Formula; Space group; Functional; Shear modulus [GPa]; Young's modulus [GPa]
cubic CCr3V3; Fd-3m, No. 227; r2SCAN; 137; 350
tetragonal ordered RhIn0.75Ga0.25; P4/mmm, No. 123; r2SCAN; 70; 186